When a Si vacancy near the interface of HfSiO4 on Si(001) (1.8 Å into the Si from interface 1, the upper (001) face of Si against HfSiO4, at a site bonded to 4 Si) is calculated with HSE06 (remark: one site in one model; a metastable level; a nearby site is lower; a lower state of another sort isn't counted; the defect moves or rebonds away from this site; its rebonding leaves an atom further out short of a bond; not converged with the cell's size; this method missed its lab check), the -1/-2 trap level above the silicon valence band edge is 0.87 eV, the E_CBM(Si) − ε(-1/-2) is 0.26 eV, the (-1/-2) charge transition level above the a-HfSiO4 VBM is 3.64 eV and the EC − Et (-1/-2, a-HfSiO4) is 2.26 eV. We ran r2SCAN on H-decorated P_Si near the (001) Si–Si4O5N2 interface (3.5 Å into the Si from interface 1) (remark: one site in one model; a metastable level in HSE06; its depth differs with its charge; the same calculation in HSE06 missed its lab check) and found that its +2/+1 trap level above the silicon valence band edge is 0.44 eV. We ran HSE06 on an interstitial H atom near the interface of a Si3N4 layer on Si(111) (0.9 Å into the amorphous Si3N4 from interface 1, bonded to 1 N at charge +1, bonded to 1 N at charge -1) (remark: one site in one model; a metastable level; the H stays a proton, with its electrons on the stack's own atoms; this method missed its lab check) and found that its 0/-1 trap level above the silicon valence band edge is 1.02 eV, its E_CBM(Si) − ε(0/-1) is 0.11 eV, its (0/-1) charge transition level above the a-Si3N4 VBM is 2.51 eV and its EC − Et (0/-1, a-Si3N4) is 1.94 eV. We ran HSE06 on an interstitial O atom near the interface of a HfO2 layer on Si(001) (0.7 Å into the Si from interface 1, the upper (001) face of Si against HfO2, bonded to 2 Si at charge 0, bonded to 1 Hf + 2 Si at charge -2) (remark: one site in one model; one charge is only metastable; not converged with the cell's size; this method missed its lab check) and found that its 0/-1 trap level above the silicon valence band edge is 2.52 eV, its E_CBM(Si) − ε(0/-1) is -1.40 eV, its (0/-1) charge transition level above the a-HfO2 VBM is 4.70 eV and its EC − Et (0/-1, a-HfO2) is 0.85 eV. We ran HSE06 on an interstitial O atom near the interface of a SiO2 layer on Si(111) (0.6 Å into the Si from interface 1, bonded to 2 Si at charge 0, bonded to 2 Si at charge -2) (remark: one site in one model; one charge is only metastable; its rebonding leaves an atom further out short of a bond; its depth differs with its charge; this method missed its lab check) and found that its -1/-2 trap level above the silicon valence band edge is 1.24 eV, its E_CBM(Si) − ε(-1/-2) is -0.12 eV, its (-1/-2) charge transition level above the a-SiO2 VBM is 4.74 eV and its EC − Et (-1/-2, a-SiO2) is 2.73 eV. We ran HISS on interstitial H near the interfaces of the Si(001)/SiO2/Hf0.5Zr0.5O2 stack (2.1 Å into the amorphous SiO2 from interface 2, the first interface of SiO2 with Hf0.5Zr0.5O2, bonded to 1 O at charge +1, bonded to 1 Hf at charge -1) (remark: one site in one model; not converged with the cell's size; the same calculation in HSE06 missed its lab check) and found that its +1/-1 trap level above the silicon valence band edge is 0.42 eV. We ran r2SCAN on an interstitial H atom near the interface of a Si2N2O layer on Si(001) (5.6 Å into the Si from interface 1, bonded to 2 Si at charge +1, bonded to 1 Si at charge -1) (remark: one site in one model; a metastable level in HSE06; the same calculation in HSE06 missed its lab check) and found that its +1/0 trap level above the silicon valence band edge is 0.63 eV. We ran HISS on an O vacancy near the interface of Al2O3/SiO2 on Si(001) (2.6 Å into the amorphous SiO2 from interface 4, the lower (001) face of Si against SiO2, at a site bonded to 2 Si) (remark: one site in one model; the defect moves or rebonds away from this site; the same calculation in HSE06 missed its lab check) and found that its +2/0 trap level above the silicon valence band edge is 0.08 eV.